DFT results

We ran r2SCAN+rVV10 on the band of the symmetric N-C stretch of CH3 bonded to N (the lower in wavenumber of 2 such; one mode per cell) at the reacting site after the step Al-O-H* + Hf(NMe2)4 → Al-O-Hf(NMe2)3* + HNMe2 (earlier: AlMe3 monomer binds at O-H and loses Me as CH4, then H2O replaces the grafted group's Me with OH, releasing CH4 (twice)) on α-cristobalite SiO2(101) with 4.9 single silanols per nm² (1.6 nm² cell) (remark: such values missed their lab check in r2SCAN+rVV10; the product may have lower forms) and found that its band position (harmonic approximation) is 928 cm⁻¹.